Simulation summary

- Rh(C5H7O2)(CO)₂ adsorbed on rhodium (111), acac: acetylacetonate: rev-vdW-DF2 d_Rh–C of the adsorbed species 2.03 Å